Computed values

r²SCAN gives a Zn atom (bonded to 5 O and 1 H; to 5 O without the defect; 2.04 Å from the defect) at interstitial H (charge -1; as H on metal; nearest metals Zn at 1.6 Å, Zn at 2.0 Å, Zn at 2.6 Å, Ga at 3.1 Å and Ga at 3.2 Å) in a-InGaZnO4 (low density, 5.53 g/cc) (remark: such values missed their lab check; a learned potential made the glass; usually not the lowest form at this charge) a ⁶⁷Zn NMR quadrupolar coupling parameter C_Q of 15.5 MHz and an electric field gradient asymmetry parameter of 0.59.